## Co2CaTe3O8Cl2 (space group P21/c, #14)
r²SCAN+U+rVV10 results
net magnetization: 0.00 μ_B/atom

## GaIr4Ta3 (space group P2/m, #10)
r2SCAN meta-GGA results
calculated density: 18.55 g/cm³
energy relative to competing phases: 82 meV/atom
crystal binding energy relative to isolated atoms: 7.48 eV atom⁻¹
N(E_F): 0.52 per eV per atom

## Co2AsP3 (space group P21), (100) surface, no spin
r2SCAN meta-GGA results
VBM depth below vacuum: 5.20 eV

## Cu2Sc5Te8 (space group R-3m)
rev-vdW-DF2 results
V/N: 26.9 Å3/atom

## Ca9Ge2S8 (space group P21/m, #11)
r2SCAN meta-GGA results
net magnetization: 0.00 μ_B/atom

## CdHfO3 (space group R-3), start: HSE06
G₀W₀@HSE06 with spin-orbit coupling results
computed band gap E_g: 5.38 eV

## barium peroxide (space group P42/mnm, #136)
r2SCAN meta-GGA results
ΔE_f: -2.02 eV atom⁻¹
experiment: BaO2 (I4/mmm): formation enthalpy -2.191 eV/atom (single crystal, 298 K)

## copper molybdate (space group C2/c, #15)
r²SCAN+U results
maximum local magnetic moment: 0.65 μB
saturation magnetization: 0.00 T
magnetic energy difference ΔE = E_other − E_FM (lowest-energy other order): -2 meV per magnetic atom

## Na2LiTlP2O7 (space group C2221)
r²SCAN+rVV10 results
calculated density: 4.28 g/cm³
energy relative to competing phases: 20 meV/atom
crystal binding energy relative to isolated atoms: 4.86 eV atom⁻¹

## ZrO(OH)2 (space group P21/c)
r²SCAN+rVV10 results
self-trapped hole (STH) binding energy: 1.06 eV
energy of the self-trapped hole level above the valence band maximum: 2.68 eV
O-centered hole polaron level depth: 2.68 eV

## In9Ga4BiP12 (space group R3)
r2SCAN meta-GGA results
shear modulus: 38 GPa
tensile modulus: 96 GPa

## AlMn5V4 (space group P4/m, #83)
r2SCAN meta-GGA results
bulk modulus B: 93 GPa

## SnSrN2 (space group P4/nmm, #129)
r2SCAN meta-GGA results
computed minimum direct band gap: 1.27 eV

## V2In2O7 (space group Fd-3m, #227), (211) face
r2SCAN meta-GGA results
remark: perhaps lowered by a distortion
E_surf: 0.82 J m⁻²

## Hf2SrBaO6 (space group P4/mmm, #123)
r2SCAN meta-GGA results
V/N: 14.3 Å3/atom

## Rb3Al2H3F6 (space group P63/m)
G₀W₀@r²SCAN results
computed G0W0 band gap: 7.69 eV